Simulation summary

r2SCAN+rVV10 run on MgSnSe (Cm) finished: net magnetic moment μ = 0.0 μB per atom
r2SCAN+rVV10 run on monoclinic B2O2S (C2, No. 5) finished: net magnetic moment μ = 0.0 μB per atom
r2SCAN run on orthorhombic InRuO4 (Pbcn, No. 60) finished: net magnetic moment μ = 0.0 μB per atom
r2SCAN run on cubic Hf3Mn3C (Fd-3m, No. 227) (remark: the magnetic order is undecided) finished: net magnetic moment μ = 0.3 μB per atom
r2SCAN+rVV10 run on trigonal Al3Si4Sb3 (P3, No. 143) finished: net magnetic moment μ = 0.0 μB per atom
r2SCAN run on monoclinic Cr2Ga3Si (P2, No. 3) finished: net magnetic moment μ = 0.0 μB per atom
r2SCAN run on orthorhombic Mg2TaO4 (Immm, No. 71) finished: net magnetic moment μ = 0.0 μB per atom
r2SCAN run on CaHg2Cl6 (P-31m) finished: net magnetic moment μ = 0.0 μB per atom
r2SCAN+rVV10 run on orthorhombic NiAs2S4 (Pbam, No. 55) finished: net magnetic moment μ = 0.0 μB per atom
r2SCAN run on trigonal BaCo4Pt2 (P-3, No. 147) (remark: the magnetic order is undecided) finished: net magnetic moment μ = 1.1 μB per atom
r2SCAN run on tetragonal SrW5Si3 (P4/nmm, No. 129) finished: net magnetic moment μ = 0.0 μB per atom
r2SCAN run on monoclinic YSc2Ge (P2_1/m, No. 11) (remark: the magnetic order is undecided) finished: net magnetic moment μ = 0.3 μB per atom